r2SCAN gives half-Heusler YNiBi a Frohlich coupling (hole) of 0.081 and a Frohlich coupling (electron) of 0.15. r2SCAN predicts that Ge2SeS (Pmc21) has a Frohlich coupling (hole) of 0.82 and a Frohlich coupling (electron) of 0.48. r2SCAN predicts that AuInSe$_{2}$ (P-42$_{1}$m, no. 113) has a Frohlich coupling (hole) of 1.7 and a Frohlich coupling (electron) of 1.1. r2SCAN predicts that Cu$_{2}$ZnSiTe$_{2}$S$_{2}$ (C2, no. 5) has a Frohlich coupling (hole) of 0.49 and a Frohlich coupling (electron) of 0.21. r2SCAN predicts that Sr$_{2}$ZrO$_{4}$ (Pbam, no. 55) has a Frohlich coupling (hole) of 5.5 and a Frohlich coupling (electron) of 2.9. r2SCAN gives MgCdSn$_{2}$As$_{4}$ (I-4, no. 82) a Frohlich coupling (hole) of 0.19 and a Frohlich coupling (electron) of 0.077. r2SCAN predicts that Ga$_{4}$SiO$_{8}$ (C2/m, no. 12) has a Frohlich coupling (hole) of 6.4 and a Frohlich coupling (electron) of 1.4. r2SCAN predicts that B3 beryllium monosulfide has a Frohlich coupling (hole) of 0.70 and a Frohlich coupling (electron) of 0.49. r2SCAN predicts that CaAl$_{2}$As$_{2}$O$_{7}$ (R32, no. 155) has a Frohlich coupling (hole) of 8.6 and a Frohlich coupling (electron) of 3.8. r2SCAN gives Na$_{2}$BeGeCl$_{6}$ (R3, no. 146) a Frohlich coupling (hole) of 12 and a Frohlich coupling (electron) of 5.8. r2SCAN predicts that CdIn2SiAs4 (I-42m) has a Frohlich coupling (hole) of 0.24 and a Frohlich coupling (electron) of 0.082. r2SCAN gives orthorhombic barium metagermanate a Frohlich coupling (hole) of 11 and a Frohlich coupling (electron) of 3.0. r2SCAN predicts that Mg$_{6}$GeO$_{8}$ (Fm-3m, no. 225) has a Frohlich coupling (hole) of 5.3 and a Frohlich coupling (electron) of 1.7. r2SCAN predicts that Sr$_{2}$MgGe$_{2}$O$_{7}$ melilite has a Frohlich coupling (electron) of 2.6. r2SCAN predicts that 2H-CuGaO2 (P63/mmc) has a Frohlich coupling (hole) of 2.4 and a Frohlich coupling (electron) of 0.75. r2SCAN predicts that chalcopyrite AgInSe2 (I-42d) has a Frohlich coupling (hole) of 0.43 and a Frohlich coupling (electron) of 0.19. r2SCAN predicts that wurtzite-derived magnesium germanium nitride has a Frohlich coupling (hole) of 1.4 and a Frohlich coupling (electron) of 0.62. r2SCAN gives GaAlSb$_{2}$ (R3m, no. 160) a Frohlich coupling (hole) of 0.086 and a Frohlich coupling (electron) of 0.037. r2SCAN gives post-perovskite MgGeO3 (Cmcm) a Frohlich coupling (hole) of 4.3 and a Frohlich coupling (electron) of 1.7. r2SCAN gives NaYP2S6 (P-1) a Frohlich coupling (hole) of 3.4 and a Frohlich coupling (electron) of 2.6. r2SCAN predicts that LN-type zinc tin trioxide has a Frohlich coupling (hole) of 4.6 and a Frohlich coupling (electron) of 1.2. r2SCAN gives Mg$_{3}$Nb$_{6}$O$_{11}$ (P-3m1, no. 164) (remark: By 300 K the gap moves by over half of itself, which is too much for a theory of second order) a Frohlich coupling (hole) of 1.4 and a Frohlich coupling (electron) of 1.1. r2SCAN predicts that BaGa$_{2}$Se$_{4}$ (Cccm, no. 66) has a Frohlich coupling (hole) of 1.9 and a Frohlich coupling (electron) of 1.1. r2SCAN predicts that LaSnSbO6 (P312) has a Frohlich coupling (hole) of 6.8 and a Frohlich coupling (electron) of 2.2.